Calculated properties

A Ga atom (neighbours O at 1.85, 1.89, 1.90, 1.91 and 2.12 Å; nearest metal Ga at 2.85 Å; 4.37 Å from the defect) at an O vacancy holding one H (charge 0; as H on metal; the missing O was bonded to 3 Ga; nearest metals Ga at 1.5 Å, Ga at 1.7 Å, Ga at 2.7 Å, Ga at 2.8 Å and Ga at 3.4 Å) in Ga₂O₃ (amorphous) was studied in LAK on r²SCAN geometries (remark: not checked against measurements; a learned potential made the glass; the isotropic part lacks core polarization; this form is never the stable one in HSE06), where its isotropic ⁶⁹Ga hyperfine coupling equals 62.1 MHz, its principal ⁶⁹Ga hyperfine value (smallest in size) equals 59.2 MHz, its principal ⁶⁹Ga hyperfine value (middle in size) equals 59.4 MHz and its principal ⁶⁹Ga hyperfine value (largest in size) equals 67.6 MHz.

A Ga atom (neighbours O at 1.81, 1.84 and 1.86 Å; nearest metal Ga at 2.84 Å; 1.74 Å from the defect) with the most spin in its sphere at an O vacancy with one H 2.3 Å away (charge 0; as H on metal; the missing O was bonded to 3 Ga; the metals nearest to the vacant site are Ga at 1.6 Å, Ga at 1.7 Å, Ga at 1.9 Å, Zn at 3.2 Å and Ga at 3.3 Å) in a-GaZnO (Ga:Zn = 5:1) was studied in LAK on r²SCAN geometries (remark: not checked against measurements; a learned potential made the glass; the isotropic part lacks core polarization; this form is never the stable one in HSE06), where its isotropic ⁶⁹Ga hyperfine coupling equals 1684 MHz, its principal ⁶⁹Ga hyperfine value (smallest in size) equals 1617 MHz, its principal ⁶⁹Ga hyperfine value (middle in size) equals 1618 MHz and its principal ⁶⁹Ga hyperfine value (largest in size) equals 1817 MHz.

Within r2SCAN meta-GGA, a Ga atom (neighbours O at 1.78, 1.84, 1.86 and 1.97 Å; nearest metal Ga at 2.94 Å; 3.69 Å from the defect) at an O vacancy with one H 3.6 Å away (charge 0; as H on metal; the missing O was bonded to 1 In, 2 Ga and 1 Zn; the metals nearest to the vacant site are Ga at 1.8 Å, Zn at 2.7 Å, Ga at 3.0 Å, Ga at 3.4 Å and Ga at 3.7 Å) in amorphous InGaZnO₄ with a low mass density of 4.75 g cm⁻³ (remark: not checked against measurements; a learned potential made the glass; this method's Ga and In couplings were 30 to 70% too small in two measured radicals; the isotropic part lacks core polarization; this form is never the stable one in HSE06) is found to have an isotropic ⁶⁹Ga hyperfine coupling of 50.4 MHz, a principal ⁶⁹Ga hyperfine value (smallest in size) of 47.0 MHz, a principal ⁶⁹Ga hyperfine value (middle in size) of 47.1 MHz and a principal ⁶⁹Ga hyperfine value (largest in size) of 56.9 MHz.

A Ga atom (neighbours O at 1.85, 1.86, 1.88 and 1.88 Å; nearest metal Ga at 3.13 Å; 4.32 Å from the defect) at an O vacancy holding one H (charge 0; as H on metal; the missing O was bonded to 2 Ga and 2 Zn; nearest metals Zn at 1.9 Å, Ga at 2.0 Å, Zn at 2.4 Å, Ga at 2.4 Å and Zn at 3.4 Å) in amorphous Ga-Zn oxide (Ga:Zn = 2:1) was studied in r2SCAN meta-GGA (remark: not checked against measurements; a learned potential made the glass; it may ionize in a larger cell; this method's Ga and In couplings were 30 to 70% too small in two measured radicals; the isotropic part lacks core polarization; this form is never the stable one in HSE06), where its isotropic ⁶⁹Ga hyperfine coupling equals 156 MHz, its principal ⁶⁹Ga hyperfine value (smallest in size) equals 153 MHz, its principal ⁶⁹Ga hyperfine value (middle in size) equals 154 MHz and its principal ⁶⁹Ga hyperfine value (largest in size) equals 161 MHz.